## α-quartz SiO2(0001) surface with a geminal silanol density of 9.7 nm⁻², ordered monolayer of the silanetriol C11H26O4Si (O-H* + R-Si(OH)3 → O-Si(OH)2R* + H2O, R = 11-hydroxyundecyl)
BEEF-vdW on rev-vdW-DF2 geometries results
remark: not checked against measurements; the silanes aren't cross-linked; a small difference, which magnifies errors; at one density or more, includes a rearrangement of the surface
differential reaction energy per molecule from 3.25 to 4.87 molecules/nm² (negative = favorable): -0.1 eV

## amorphous Al2O3 with 7.2 OH per nm², inhibitor layer of bis(dimethylamino)dimethylsilane (bound by SiMe2(NMe2)2 + H* → SiC4H12N* + C2H7N), 1.11 nm² cell
ωB97M-V//r²SCAN+rVV10 results
remark: r2SCAN+rVV10 missed its lab check on layers' densities and losses; one patch of a glass that a learned potential made; the slab has a lower form
differential reaction energy per molecule between coverages of 0 and 0.9 nm⁻²: -1.37 eV

## bare (0001) face of ruthenium, inhibitor layer of phenol (bound by phenol → C6H5O* + ½ H2), supercell area of 1.57 nm²
r²SCAN+rVV10 results
remark: this method missed its lab check on layers' densities and losses
differential reaction energy per molecule between coverages of 0 and 0.6 nm⁻²: -3.11 eV
differential reaction energy per molecule between coverages of 0.6 and 1.3 nm⁻²: -3.12 eV
differential reaction energy per molecule between coverages of 1.3 and 1.9 nm⁻²: -3.10 eV
differential reaction energy per molecule between coverages of 1.9 and 2.5 nm⁻²: -2.05 eV
differential reaction energy per molecule between coverages of 2.5 and 3.2 nm⁻²: 0.26 eV

## bare monoclinic HfO2(001), ordered monolayer of the carboxylic acid C7H6O2 (R-COOH → RCOO* + H*, R = phenyl, H* on a surface anion)
BEEF-vdW on rev-vdW-DF2 geometries results
remark: not checked against measurements; a small difference, which magnifies errors; at one density or more, includes a rearrangement of the surface
differential reaction energy per molecule from 2.53 to 3.79 molecules/nm² (negative = favorable): -1.3 eV

## bare rutile SnO2(110), ordered monolayer of the thiol C4H10S (R-SH → RS* + H*, R = butyl, H* on a surface anion)
BEEF-vdW on rev-vdW-DF2 geometries results
remark: not checked against measurements; sensitive to the slab's thickness; a small difference, which magnifies errors; at one density or more, the slab's gap closes, so charge may pass between its sides
differential reaction energy per molecule from 3.11 to 4.66 molecules/nm² (negative = favorable): 0.0 eV

## Cu(100) (clean surface), ordered monolayer of the phosphonic acid C6H7O3P (R-PO(OH)2 → RPO3H* + ½ H2, R = phenyl)
r²SCAN+rVV10 on rev-vdW-DF2 geometries results
remark: not checked against measurements; a small difference, which magnifies errors
differential reaction energy per molecule from 3.94 to 4.51 molecules/nm² (negative = favorable): -2.0 eV

## Ta(110) (clean surface), ordered monolayer of the carboxylic acid C9H18O2 (R-COOH → RCOO* + ½ H2, R = octyl)
optB88-vdW on rev-vdW-DF2 geometries results
remark: not checked against measurements; a small difference, which magnifies errors; at one density or more, a carboxylate has bent over, and binds through its carbon too
differential reaction energy per molecule from 3.72 to 4.35 molecules/nm² (negative = favorable): -3.4 eV
differential reaction energy per molecule from 4.35 to 5.21 molecules/nm² (negative = favorable): -1.7 eV

## bare anatase TiO2(101), ordered monolayer of the thiol C12H10S (R-SH → RS* + H*, R = biphenyl-4-yl, H* on a surface anion)
r²SCAN+rVV10 on rev-vdW-DF2 geometries results
remark: not checked against measurements; a small difference, which magnifies errors; at one density or more, protons moved, so the layer isn't quite the equation's product
differential reaction energy per molecule from 2.58 to 3.45 molecules/nm² (negative = favorable): -1.1 eV
differential reaction energy per molecule from 3.45 to 5.17 molecules/nm² (negative = favorable): -0.2 eV

## bare Mo(110), inhibitor layer of imidazole (bound by imidazole → C3H3N2* + ½ H2), 1.54 nm² cell
optB88-vdW//r²SCAN+rVV10 results
remark: r2SCAN+rVV10 missed its lab check on layers' densities and losses
differential reaction energy per molecule between coverages of 3.9 and 4.6 nm⁻²: -1.24 eV
differential reaction energy per molecule between coverages of 4.6 and 5.2 nm⁻²: -1.17 eV
differential reaction energy per molecule between coverages of 5.2 and 5.9 nm⁻²: -0.55 eV
differential reaction energy per molecule between coverages of 5.9 and 6.5 nm⁻²: 0.67 eV

## amorphous Si3N4 with 4.3 F and 4.3 NH per nm², inhibitor layer of butanethiol (bound by BuSH → C4H9S* + H*, opening a bond of the surface), 1.16 nm² cell
rev-vdW-DF2//r²SCAN+rVV10 results
remark: r2SCAN+rVV10 missed its lab check on layers' densities and losses; one patch of a glass that a learned potential made; sensitive to the site; the slab has a lower form; this layer may not form
differential reaction energy per molecule between coverages of 0 and 0.9 nm⁻²: -1.41 eV
differential reaction energy per molecule between coverages of 0.9 and 1.7 nm⁻²: -1.05 eV
differential reaction energy per molecule between coverages of 1.7 and 2.6 nm⁻²: -0.24 eV

## native copper oxide modeled as Cu2O(100) with 5.6 bridging OH nm⁻², inhibitor layer of ethanol (bound by EtOH + OH* → C2H5O* + H2O), supercell area of 1.43 nm²
r²SCAN+rVV10 results
remark: this method missed its lab check on layers' densities and losses
differential reaction energy per molecule between coverages of 0 and 0.7 nm⁻²: -0.18 eV
differential reaction energy per molecule between coverages of 0.7 and 1.4 nm⁻²: -0.21 eV
differential reaction energy per molecule between coverages of 1.4 and 2.1 nm⁻²: -0.21 eV
differential reaction energy per molecule between coverages of 2.1 and 2.8 nm⁻²: -0.24 eV
differential reaction energy per molecule between coverages of 2.8 and 3.5 nm⁻²: -0.17 eV
differential reaction energy per molecule between coverages of 3.5 and 4.2 nm⁻²: -0.20 eV

## hydroxylated (0001) surface of hexagonal La2O3 with 10.0 OH groups per nm², inhibitor layer of butanethiol (bound by BuSH + OH* → C4H9S* + H2O), supercell area of 1.20 nm²
optB88-vdW//r²SCAN+rVV10 results
remark: r2SCAN+rVV10 missed its lab check on layers' densities and losses; the slab has a lower form
differential reaction energy per molecule between coverages of 5 and 5.8 nm⁻²: 0.05 eV
differential reaction energy per molecule between coverages of 5.8 and 6.7 nm⁻²: 1.17 eV